DFT results

tetragonal (P42/nmc) HfO2 with Eu on 6.25% of the cation sites and compensating vacancies on 1.56% of the O sites, stress-free, one quasi-random Hf30Eu2O63 cell | r²SCAN+rVV10 (remark: not checked against measurements; the tetragonal cell is distorted, and is tetragonal only on average; the cell is held, and may deform if free) | orientationally averaged ε∞ 4.72
aqueous conversion of [In(C7H5O2)(H2O)5]²⁺ (octahedral, singlet, ligand bound by 1 carboxyl O) to [In(C7H5O2)(H2O)6]²⁺ (pentagonal bipyramidal, singlet, ligand bound by 1 carboxyl O), balanced by liquid water; ligand, in any protonation state: benzoate | r²SCAN-D4/SMD//B3LYP-D4 with no outer waters (remark: not checked against measurements) | ΔG°(25 °C) 18.9 kJ mol⁻¹
gaseous IrH(CH3O)(acac), acac: acetylacetonate | PBE0-D3(BJ)//ωB97X-D3(BJ) | triplet energy relative to the singlet state 9.1 kJ mol⁻¹
clean Si(001)-2x1, one Sb in the nearest non-bonded like site of the top layer, reaction SiH3CH3(g) → SiH2CH3* + H* (dissociative adsorption) at the two atoms of one dimer (bare Si and bare Si), 2.36 nm² slab cell | rev-vdW-DF2//r²SCAN+rVV10 (remark: r2SCAN+rVV10 missed its lab check on barriers) | barrier height referenced to the adsorbed state 0.32 eV | apparent barrier referenced to separated reactants -0.16 eV | ΔE‡_rev 2.04 eV
OH- and H-passivated Si(100)-2×1 (one of each per dimer, OH lining one side of the row and H the other), N atom (bonded to 2 C and Ta; N-C 1.45 Å, N-Ta 2.06 Å; one of 4 alike) of intact adsorbed Ta(NMe2)5, adsorbed at an areal density of 0.85/nm² | r²SCAN ΔSCF on r²SCAN+rVV10 geometries (remark: not checked against measurements) | core-level N 1s binding-energy shift (relative to N bonded to 2 C and Ta in gaseous Ta(NMe2)5, 1.44, 1.45 and 2.03 Å from its heavy neighbours) -0.79 eV | initial-state part of the N 1s shift (relative to N bonded to 2 C and Ta in gaseous Ta(NMe2)5, 1.44, 1.45 and 2.03 Å from its heavy neighbours) 0.29 eV | final-state (screening) part of the N 1s shift (relative to N bonded to 2 C and Ta in gaseous Ta(NMe2)5, 1.44, 1.45 and 2.03 Å from its heavy neighbours) -1.08 eV
a shorted capacitor of polar (Pca21) Hf0.5Zr0.5O2 (001) between LaO-ended LaNiO3(001) electrodes, 8 cation planes thick, ordered alloy, cubic perovskite LaNiO3 strained to fit the film, abrupt single-domain model, polarization counted from cubic fluorite, at the interface that the polarization points toward | r²SCAN+rVV10 (remark: not checked against measurements; the electrode is strained by up to 6.2%; an electrode reconstructed) | areal density of Hf(film)–O(electrode) contacts 7.6 per nm² | min. contact length (film Hf to electrode O) 2.10 Å | mean separation of film Hf and electrode O atoms in contact across the interface 2.13 Å | areal density of Zr(film)–O(electrode) contacts 7.6 per nm² | min. contact length (film Zr to electrode O) 2.12 Å | mean separation of film Zr and electrode O atoms in contact across the interface 2.14 Å
cobalt disilicide (space group #225), free-standing 2.45 nm thick (111) film, atomic layers: 24, termination: Si on Co (both surfaces), as-cut outer layer spacing: 0.77 Å, temperature: 300 K, current direction: [10-1], projection: atomic spheres | DFT (r2SCAN) | fraction of the ballistic conductance carried by layer 1 from the top (Si) 2.2 % | fraction of the ballistic conductance carried by layer 2 from the top (Co) 12.0 % | fraction of the ballistic conductance carried by layer 3 from the top (Si) 1.5 % | fraction of the ballistic conductance carried by layer 4 from the top (Si) 1.3 % | fraction of the ballistic conductance carried by layer 5 from the top (Co) 9.3 % | fraction of the ballistic conductance carried by layer 6 from the top (Si) 1.3 %
bare α-Al2O3 (0001) substrate, C atom (bonded to H, N and C; one of 2 alike) of intact adsorbed pyridine, adsorbed at an areal density of 0.73/nm² | r²SCAN ΔSCF on r²SCAN+rVV10 geometries (remark: less sure, as electrons probably drifted into a level that the hole pulls down) | C 1s core-level binding energy (CLBE, from the surface's pre-adsorption vacuum level, aligned to one measured peak) 291.91 eV
clean TiN (100) facet, reaction Hf(MeCp)2Me(OMe) → Hf(MeCp)2Me* + OMe* (Hf(MeCp)2Me(OMe) = methoxo(methyl)bis(methylcyclopentadienyl)hafnium), lateral cell area: 1.16 nm² | r²SCAN+rVV10 | transition-state Bader charge of the reacting Ti atom 1.90 e | transition-state Bader charge of the reacting Hf atom 2.12 e | transition-state Bader charge of the reacting O atom -1.22 e
perovskite CaTiO3 with 1 Ga for Ti and 1 interstitial H in 8 formula units, lowest arrangement found, stress-free, space group P1, pseudocubic axes a ≤ b ≤ c | PBEsol on r²SCAN+rVV10 geometries (remark: not checked against measurements) | mean Z*aa(Ca) 2.45 e | mean Born effective charge Z*bb of Ca 2.44 e | mean calcium Born dynamical charge along c 2.44 e | mean Z*aa(Ti) 6.50 e | mean Born effective charge Z*bb of Ti 6.61 e | mean titanium Born dynamical charge along c 6.50 e
indium zinc oxide (amorphous, 2 In per 1 Zn), Zn atom (bonded to 4 O; 3.39 Å from the defect) at an O vacancy holding two H (charge +2; as one H on metal and a hydroxyl; the missing O was bonded to 2 In and 2 Zn; nearest metals In at 2.0 Å, Zn at 2.1 Å, In at 2.7 Å, Zn at 3.3 Å and Zn at 3.4 Å) | DFT (r2SCAN) (remark: such values missed their lab check; a learned potential made the glass) | C_Q(⁶⁷Zn) 31.6 MHz | asymmetry parameter η of the electric field gradient tensor 0.62
Sc5Re2C7 (space group #65), at the r2SCAN equilibrium geometry, lattice constants ordered c < a < b | r²SCAN + spin-orbit coupling | product of bulk resistivity and electron mean free path for current along a, with constant mean free path 17.0 ×10⁻¹⁶ Ω m² | product of bulk resistivity and electron mean free path for current along b, with constant mean free path 149 ×10⁻¹⁶ Ω m² | resistivity–mean free path product for transport along c, constant-λ approximation 25.5 ×10⁻¹⁶ Ω m² | ρ0λ from the directionally averaged conductivity in the constant-mean-free-path approximation 28.6 ×10⁻¹⁶ Ω m²
single Co adatom on the Mo(110) surface alloy with 25 at.% Si in the outermost layer | r²SCAN+rVV10 (remark: functionals disagree on its spin; the added element's arrangement is assumed) | adatom–Si bond length (shortest) at the most stable site 2.24 Å | adatom z coordinate at its ground-state site, with the clean surface's topmost atom at z = 0 1.39 Å | q_Bader at the most stable adsorption site -0.39 e | abs(μ_spin) on the adatom (Hirshfeld, lowest site) 1.78 Bohr magnetons
amorphous In-Ga-Zn-O (In:Ga:Zn = 5:1:6), Zn atom (bonded to 4 O; 3.67 Å from the defect) at interstitial H (charge -1; as H on metal; nearest metals In at 1.9 Å, In at 2.0 Å, In at 2.2 Å, Zn at 2.9 Å and In at 3.5 Å) | LAK on r²SCAN geometries (remark: such values missed their lab check; a learned potential made the glass; usually not the lowest form at this charge; includes a lasting rearrangement of the glass) | C_Q(⁶⁷Zn) 15.1 MHz
gaseous MnMe(CO)4, name: tetracarbonyl(methyl)manganese | B2GP-PLYP-D3(BJ)//ωB97X-D3(BJ) (remark: not checked against measurements) | VIE 9.24 eV | E(neutral) − E(anion) with both at the neutral equilibrium geometry 2.18 eV
free-standing defect-free h-BN monolayer with one W adatom, at 2% biaxial tensile strain, at the relaxed adatom position | r²SCAN+rVV10 | electrons lost by W according to Bader charge analysis 0.10 e | atomic moment of tungsten by Hirshfeld analysis 5.51 Bohr magnetons | net magnetic moment (spin) 6 Bohr magnetons | nearest-neighbour W–N distance 2.64 Å | nearest-neighbour W–B distance 3.00 Å